Simulation summary

Calculations on P on Ge's site next to a vacancy of Ge in diamond-cubic Ge [Fd-3m] (at the measured lattice, charge 0, spin 1/2, about Cs symmetry, nucleus: Ge with 4 Ge at 2.44 to 2.48 Å, 2.48 Å from the atom with the most spin, mean of 2 alike) with r2SCAN on HSE06 geometries (remark: probably depends on the cell's size; sensitive to the k-mesh; rough, as it's sensitive to the k-mesh; the isotropic part lacks core polarization) yield a ⁷³Ge Fermi contact hyperfine interaction of -7.70 MHz and a b(⁷³Ge) (hyperfine tensor with A∥ = a + 2b) of -2.29 MHz.